According to DFT (PBEsol), a Pt atom occupying a Ni lattice site (site 2 of 2) in orthorhombic nickel orthovanadate (Ni<sub>3</sub>V<sub>2</sub>O<sub>8</sub>) (Cmce) (1 in 6) (remark: doubtful: the cell isn't fully relaxed) has a net spin magnetisation per cell of 9.631 μB and a highest spin magnetic moment among all atomic sites of 1.467 μB.
At the hybrid DFT (HSE06) level, a Ni atom occupying an In lattice site in WZ indium monophosphide (1 in 18) (remark: doubtful) shows a net spin magnetisation per cell of 3 μB and a highest spin magnetic moment among all atomic sites of 1.426 μB.
According to BEEF-vdW, a Fe atom occupying a Si lattice site in ilmenite-type magnesium metasilicate (1 in 14) has a net spin magnetisation per cell of 2 μB and a highest spin magnetic moment among all atomic sites of 1.769 μB.
According to r2SCAN+rVV10, Cu substituting for Sn in Cd2SnO4 (Pbam) (1 in 4) has a net spin magnetisation per cell of 1 μB and a highest spin magnetic moment among all atomic sites of 0.469 μB.
According to hybrid DFT (HSE06), a Br atom occupying a Ni lattice site (site 2 of 2) in rhombohedral Ni<sub>4</sub>BaO<sub>8</sub> (R-3m) (1 in 8) has a net spin magnetisation per cell of 7 μB and a highest spin magnetic moment among all atomic sites of 1.758 μB.
At the DFT (PBEsol) level, a Zn atom occupying a Co lattice site in trigonal In<sub>3</sub>Co<sub>2</sub> (P-3m1) (1 in 12) (remark: doubtful) shows a net spin magnetisation per cell of 2.191 μB.
At the DFT-LDA level, a neutral vacancy on the Zn sublattice (site 4 of 7) in triclinic Zn<sub>7</sub>MgS<sub>4</sub>Se<sub>4</sub> (P1) (32-atom cell) (remark: doubtful: the moment doesn't fit the electron count, so bands are partly filled on this k-mesh) shows a net spin magnetisation per cell of 0.565 μB and a highest spin magnetic moment among all atomic sites of 0.249 μB.
At the DFT (r2SCAN) level, a H atom occupying an O lattice site (site 1 of 3) in monoclinic Zr<sub>3</sub>Sr<sub>2</sub>O<sub>8</sub> (C2/m) (1 in 16) shows a net spin magnetisation per cell of 1 μB and a highest spin magnetic moment among all atomic sites of 0.189 μB.
At the DFT-LDA level, an Ir atom occupying a Ta lattice site (3-fold site) in hexagonal perovskite Ta<sub>4</sub>Ba<sub>5</sub>O<sub>15</sub> (1 in 4) shows a net spin magnetisation per cell of 2 μB and a highest spin magnetic moment among all atomic sites of 0.970 μB.
At the TM level, N substituting for O (site 3 of 3) in Cs3ReO5 (Cmcm) (1 in 20) shows a net spin magnetisation per cell of 1 μB and a highest spin magnetic moment among all atomic sites of 0.560 μB.
According to DFT (r2SCAN), a Co atom occupying a Zn lattice site in ilmenite-type zinc metatitanate (R-3) (1 in 8) has a net spin magnetisation per cell of 2.998 μB and a highest spin magnetic moment among all atomic sites of 2.661 μB.
According to r2SCAN+D3(BJ), a neutral vacancy on the Al sublattice (site 1 of 2) in triclinic AlSeO<sub>4</sub>F (P-1) (28-atom cell) has a net spin magnetisation per cell of 3 μB and a highest spin magnetic moment among all atomic sites of 0.525 μB.
At the r2SCAN+D4 level, a Sb atom occupying a S lattice site (next to 2 Cd and 2 Mg) in tetragonal Zn<sub>2</sub>CdMg<sub>2</sub>S<sub>5</sub> (I-4m2) (1 in 25) shows a net spin magnetisation per cell of 1 μB and a highest spin magnetic moment among all atomic sites of 0.311 μB.
At the TASK level, Ru substituting for Bi in tetragonal zircon BiVO4 (I41/amd) (1 in 6) shows a net spin magnetisation per cell of 5 μB and a highest spin magnetic moment among all atomic sites of 3.979 μB.
At the DFT (r2SCAN) level, a Fe atom occupying a Pt lattice site (site 1 of 3) in tetragonal ZnPt<sub>5</sub>Co<sub>4</sub> (P4/mmm) (10% Fe) (remark: doubtful: differences from other cells or methods may come from unequal k-meshes, smearings or other settings) shows a net spin magnetisation per cell of 21.95 μB.
At the r2SCAN+rVV10 level, a Sn atom occupying an Al lattice site in tetragonal AlZn<sub>2</sub>CuTe<sub>4</sub> (I-42m) (1 in 5) shows a net spin magnetisation per cell of 1 μB and a highest spin magnetic moment among all atomic sites of 0.131 μB.
At the AM05+U level, a neutral vacancy on the O sublattice (site 1 of 5) in monoclinic VNi<sub>2</sub>PO<sub>7</sub> (Cm) (33-atom cell) shows a net spin magnetisation per cell of 12 μB and a highest spin magnetic moment among all atomic sites of 1.814 μB.
At the r2SCAN+D3(BJ)-ATM level, a neutral vacancy on the Hf sublattice in orthorhombic calcium hafnium oxide (Pnma) (40-atom cell) shows a net spin magnetisation per cell of 4 μB and a highest spin magnetic moment among all atomic sites of 0.715 μB.
According to DFT (r2SCAN), an As atom occupying an O lattice site in cubic double perovskite strontium aluminum tantalate (1 in 24) has a net spin magnetisation per cell of 1.001 μB and a highest spin magnetic moment among all atomic sites of 0.338 μB.
At the DFT (PBEsol) level, Mn substituting for Pb in pyrite-type PbO2 (Pa-3) (1 in 8) shows a net spin magnetisation per cell of 2.969 μB and a highest spin magnetic moment among all atomic sites of 2.497 μB.
According to r2SCAN+D3(BJ), an As atom occupying a S lattice site (site 1 of 5) in monoclinic Pt<sub>2</sub>Sn<sub>3</sub>S<sub>10</sub> (C2/m) (1 in 30) has a net spin magnetisation per cell of 1 μB and a highest spin magnetic moment among all atomic sites of 0.328 μB.
At the DFT (r2SCAN) level, Al substituting for Ge in Ba3NiGe2O8 (P-3m1) (1 in 4) (remark: doubtful: two programs disagree under PBEsol) shows a net spin magnetisation per cell of 5 μB.
According to DFT (r2SCAN), a Ca atom occupying a Ta lattice site in M-yttrium orthotantalate (C2/c) (1 in 4) has a net spin magnetisation per cell of 3 μB.
At the AK13 level, an Y atom occupying a Mo lattice site in tetragonal strontium molybdate(VI) (25% Y) shows a net spin magnetisation per cell of 3 μB and a highest spin magnetic moment among all atomic sites of 0.735 μB.
According to r2SCAN+D3(BJ), a neutral vacancy on the Y sublattice (site 2 of 3) in trigonal LuY<sub>3</sub>La<sub>2</sub>O<sub>9</sub> (P3m1) (45-atom cell) has a net spin magnetisation per cell of 3 μB and a highest spin magnetic moment among all atomic sites of 0.338 μB.
According to TASK, a Cl atom occupying an O lattice site (next to 2 Al, 1 Fe and 1 Mg) in orthorhombic AlFeMgO<sub>4</sub> (Imma) (1 in 16) (remark: doubtful) has a net spin magnetisation per cell of 0.040 μB and a highest spin magnetic moment among all atomic sites of 4.168 μB.
At the DFT (PBEsol) level, a P atom occupying an O lattice site (site 1 of 3) in rhombohedral ZnMg<sub>5</sub>O<sub>6</sub> (R32) (1 in 24) shows a net spin magnetisation per cell of 1 μB and a highest spin magnetic moment among all atomic sites of 0.386 μB.
According to DFT (PBEsol), a W atom occupying a Cu lattice site in chalcopyrite-type CuPN<sub>2</sub> (1 in 8) (remark: doubtful: the moment doesn't fit the electron count, so bands are partly filled on this k-mesh) has a net spin magnetisation per cell of 2.631 μB and a highest spin magnetic moment among all atomic sites of 0.991 μB.
At the r2SCAN+D3(BJ)-ATM level, a neutral vacancy on the Ge sublattice in a sheet of Ge<sub>2</sub>PtS<sub>2</sub>Te<sub>2</sub> (35-atom cell) shows a net spin magnetisation per cell of 0.000 μB and a highest spin magnetic moment among all atomic sites of 0.000 μB.
According to DFT (r2SCAN), a Ge atom occupying an In lattice site (site 2 of 3) in triclinic In<sub>3</sub>ZnAsSe<sub>4</sub> (P1) (1 in 12) (remark: doubtful: the moment doesn't fit the electron count, so bands are partly filled on this k-mesh) has a net spin magnetisation per cell of 0.889 μB and a highest spin magnetic moment among all atomic sites of 0.143 μB.
According to r2SCAN+rVV10, a Cr atom occupying a Mn lattice site in tetragonal MnSr<sub>2</sub>S<sub>2</sub>F<sub>2</sub> (P-4m2) (1 in 4) has a net spin magnetisation per cell of 1 μB and a highest spin magnetic moment among all atomic sites of 4.232 μB.
According to DFT (r2SCAN), a Pb atom occupying an In lattice site (4-fold site) in a sheet of indium zinc sulfide (ZnIn<sub>2</sub>S<sub>4</sub>) (1 in 8) (remark: doubtful: the moment doesn't fit the electron count, so bands are partly filled on this k-mesh) has a net spin magnetisation per cell of 0.556 μB and a highest spin magnetic moment among all atomic sites of 0.096 μB.